When LaCu2Si2 in I4/mmm, No. 139 is calculated with r²SCAN with spin–orbit coupling (remark: not checked against measurements), the squared Drude plasma energy (along a) is 24.7 eV² and the squared Drude plasma energy (along c) is 26.0 eV².
We ran r²SCAN with spin–orbit coupling on WNi4 in I4/m (remark: not checked against measurements) and found that its squared Drude plasma energy (along a) is 7.62 eV² and its squared Drude plasma energy (along c) is 15.2 eV².
We ran RPBE on alpha-tungsten monoboride (remark: not checked against measurements) and found that its squared Drude plasma energy (along a) is 36.2 eV² and its squared Drude plasma energy (along c) is 22.3 eV².
We ran RPBE on HfAu3 in Pmmn, No. 59 (with the a axis shorter than b) (remark: not checked against measurements) and found that its squared Drude plasma energy (along a) is 18.6 eV², its squared Drude plasma energy (along b) is 31.0 eV² and its squared Drude plasma energy (along c) is 12.7 eV².